PBEsol gives Pt3Cu4 (#146) an enthalpy of formation of -0.09 eV atom⁻¹.
TM predicts that RbPtO6I(11-20) surface (#149) (7.8 Å film) (remark: doubtful: it includes the strain energy of another functional's geometry) has a surface energy σ of 1.11 J/m².
SevenNet-l3i5 (machine-learned potential) gives S substituting for P in Pd2SnP (Pnma) (1 in 8) a substitutional energy of 0.35 eV.
MS1 gives Au on the Ni site in NiHfP2 (#129) (1 in 8) a DOS near EF (about ±0.4 eV) of 0.412 states/eV per atom.